Calculated properties

Ba2V2O7 (space group P-1), holes by HSE06 + spin-orbit coupling (remark: The holes are so heavy that they may hop rather than move in bands, which the calculation assumes) → Seebeck coefficient at 900 K and a carrier concentration of 1e+18 cm⁻³ 815 uV/K, Seebeck coefficient at 900 K and a carrier concentration of 1e+19 cm⁻³ 617 uV/K, Seebeck coefficient at 900 K and a carrier concentration of 1e+20 cm⁻³ 418 uV/K, Seebeck coefficient at 900 K and a carrier concentration of 1e+21 cm⁻³ 221 uV/K
parkerite-type Pd₃Bi₂Se₂, electron carriers by HSE06 + spin-orbit coupling → Seebeck coefficient at 900 K and a carrier concentration of 1e+18 cm⁻³ -10 uV/K, Seebeck coefficient at 900 K and a carrier concentration of 1e+19 cm⁻³ -10 uV/K, Seebeck coefficient at 900 K and a carrier concentration of 1e+20 cm⁻³ -9 uV/K, Seebeck coefficient at 900 K and a carrier concentration of 1e+21 cm⁻³ -3 uV/K
Sr₆HfO₈ (space group No. 225), electron carriers by r2SCAN + spin-orbit coupling → Seebeck coefficient at 900 K and a carrier concentration of 1e+18 cm⁻³ -588 uV/K, Seebeck coefficient at 900 K and a carrier concentration of 1e+19 cm⁻³ -392 uV/K, Seebeck coefficient at 900 K and a carrier concentration of 1e+20 cm⁻³ -219 uV/K, Seebeck coefficient at 900 K and a carrier concentration of 1e+21 cm⁻³ -122 uV/K
SbAsSe3 (space group P21/m), holes by HSE06 + spin-orbit coupling → Seebeck coefficient at 900 K and a carrier concentration of 1e+18 cm⁻³ -60 uV/K, Seebeck coefficient at 900 K and a carrier concentration of 1e+19 cm⁻³ 231 uV/K, Seebeck coefficient at 900 K and a carrier concentration of 1e+20 cm⁻³ 309 uV/K, Seebeck coefficient at 900 K and a carrier concentration of 1e+21 cm⁻³ 126 uV/K